Simulation summary

According to r2SCAN+rVV10, TbHg(100) [Pm-3m] on a ZnSe(100) [F-43m] substrate (remark: this method failed a lab check: work of separation) has a work of separation of 2.64 J/m2.
At the r2SCAN+rVV10 with HSE06 band edges level, the SiC2N4(100) [Pn-3m]/SrPo(100) [Fm-3m] interface shows a valence-band edge of SiC2N4 above that of SrPo of -2.22 eV and a conduction-band edge of SiC2N4 above that of SrPo of 1.85 eV.
At the r2SCAN+rVV10 level, TiGe2(111) [Fddd] on a MoTe2(0001) [P6_3/mmc] substrate shows a smallest cross-interface atomic separation of 3.30 Å and an interface dipole of 0.06 eV.
According to r2SCAN+rVV10, Cu2CdGeTe4(110) [I-42m] on a KBiS2(10-14) [R-3m] substrate has a work of separation of 0.40 J/m2, a smallest cross-interface atomic separation of 2.20 Å and an interface dipole of 1.30 eV.
According to r2SCAN+rVV10, P-6m2 ZrTe(10-10) on I-42d ZnSnP2(110) (remark: this method failed a lab check: work of separation) has a work of separation of 0.51 J/m2.
According to r2SCAN+rVV10, LaRu2(100) [Fd-3m] on a Sb2Se3(100) [Pnma] substrate has a smallest cross-interface atomic separation of 2.43 Å and an interface dipole of -1.60 eV.
At the r2SCAN+rVV10 level, the ThO2(110)/Sr(111) interface shows an equilibrium interfacial distance d0 of 2.38 Å.
At the r2SCAN+rVV10 level, CaZrO3(001) [Pnma] on a CoCr2O4(110) [Fd-3m] substrate shows a work of separation of 2.78 J/m2, a smallest cross-interface atomic separation of 1.92 Å and an interface dipole of -1.44 eV.
At the r2SCAN with HSE06 band edges level, Gd/BAs(110) (remark: this method failed a lab check: a barrier's change between two contacts on one III–V crystal; this method failed a lab check: a barrier's change between two nitrides or other such compounds on Si or Ge; 4f levels left out) shows a Schottky barrier to the conduction band of 1.41 eV and a Schottky barrier to the valence band of 0.35 eV.
At the r2SCAN meta-GGA level, NbIr on BAs(001) shows an interfacial energy σ of 1.05 J/m2.
At the r2SCAN+rVV10 level, GeO2(110) [P4_2/mnm] on a Cs2GeF6(110) [Fm-3m] substrate shows a work of separation of 0.60 J/m2, a smallest cross-interface atomic separation of 2.03 Å and an interface dipole of 2.91 eV.
At the r2SCAN+rVV10 level, the β-silicon nitride-structured Si3N4(10−10)/CuZn(110) interface shows an equilibrium interfacial distance d0 of 1.97 Å.
At the r2SCAN with HSE06 band edges level, ScB2/3C-SiC(110) (remark: this method failed its lab check) shows a Schottky barrier to the conduction band of 0.80 eV and a Schottky barrier to the valence band of 1.42 eV.
At the r2SCAN meta-GGA level, HfW2 on Ge(110) shows an interfacial energy σ of 0.37 J/m2.
According to r2SCAN meta-GGA, InIr on amorphous HfO2 (remark: a learned potential made the glass) has a work function of the metal surface exposed by separating the interface of 4.095 eV and a work per unit area to separate the interface without relaxation of 0.814 J/m2.
At the r2SCAN with HSE06 band edges level, a film of IrMn on SiO2 (remark: a learned potential made the glass; doubtful) shows a Schottky barrier to the valence band of 4.588 eV.
According to r2SCAN with HSE06 band edges, Nb3Ge on 4H-SiC(000-1) (remark: this method failed its lab check) has a Schottky barrier to the conduction band of 1.35 eV and a Schottky barrier to the valence band of 1.79 eV.
At the r2SCAN+rVV10 level, Fd-3m LaRu2(110) on Pnma YF3(010) (remark: this method failed a lab check: work of separation) shows a work of separation of 0.77 J/m2.
At the r2SCAN+rVV10 level, Fm-3m Ir(100) on I4/mmm Ba2PbO4(001) (remark: this method failed a lab check: work of separation) shows a work of separation of 1.72 J/m2.
According to r2SCAN+rVV10, InGaSb2(112) [P-4m2] [zincblende (110)] on a HfS3(001) [P2_1/m] substrate has a work of separation of 0.24 J/m2, a smallest cross-interface atomic separation of 3.58 Å and an interface dipole of -0.18 eV.
According to r2SCAN+rVV10, BaSe(100) [Fm-3m] on an AlTaO4(010) [Pbcn] substrate has a work of separation of 1.44 J/m2, a smallest cross-interface atomic separation of 2.57 Å and an interface dipole of -1.08 eV.
At the r2SCAN with HSE06 band edges level, LaZn5/6H-SiC(000-1) (remark: this method failed its lab check) shows a Schottky barrier to the conduction band of 2.10 eV and a Schottky barrier to the valence band of 0.81 eV.
According to HSE06 with r2SCAN's spin-orbit shift, MoSi2N4/PbFI bilayer has a calculated band gap of PbFI of 2.774 eV and a calculated band gap of MoSi2N4 of 2.396 eV.
According to r2SCAN+rVV10, CuI(110) [F-43m] on a CdS(110) [F-43m] substrate has a work of separation of 0.85 J/m2, a min. cross-interface atomic distance of 2.21 Å and an interface dipole of -0.10 eV.
At the r2SCAN meta-GGA level, amorphous Be0.9Ti0.1O0.94N0.1 on GaN (remark: a learned potential made the glass) shows an insulator density of 2.562 g/cm³ and a relative permittivity of the insulating film at optical frequencies of 3.159.
At the r2SCAN meta-GGA level, Ni3Ge/InAlAs2(110) shows an interfacial energy σ of 0.95 J/m2.
At the r2SCAN+rVV10 with HSE06 band edges level, the MoP(10-11) [P-6m2]/Zn2SnO4(100) [Imma] [spinel (110)] interface (remark: this method failed a lab check: a barrier's change between two metals on one substrate) shows a Schottky barrier to the conduction band of 0.36 eV and a Schottky barrier to the valence band of 2.46 eV.
At the r2SCAN+rVV10 level, Pm-3m CuAu3(110) on R3m BaTiO3(11-20) (remark: this method failed a lab check: work of separation) shows a work of separation of 1.37 J/m2.
At the r2SCAN+rVV10 level, HoMg(111) [Pm-3m] on a HfS2(0001) [P-3m1] substrate shows a smallest cross-interface atomic separation of 2.62 Å and an interface dipole of -2.38 eV.
At the r2SCAN meta-GGA level, ScB2 on diamond(111) shows an interfacial energy σ of 2.98 J/m2.
According to r2SCAN+rVV10, CuAl2(110) [I4/mcm] on a LiI(100) [Fm-3m] substrate (remark: this method failed a lab check: work of separation) has a work of separation of 0.40 J/m2.
At the HSE06 + SOC level, a GaAs/Al0.3125Ga0.6875As0.875Sb0.125 heterostructure (substrate: GaAs(110)) shows a conduction-band edge of Al0.3125Ga0.6875As0.875Sb0.125 above that of GaAs of 0.246 eV, a valence-band edge of GaAs above that of Al0.3125Ga0.6875As0.875Sb0.125 of -0.065 eV, a calculated band gap of GaAs of 1.304 eV and a calculated band gap of Al0.3125Ga0.6875As0.875Sb0.125 of 1.485 eV.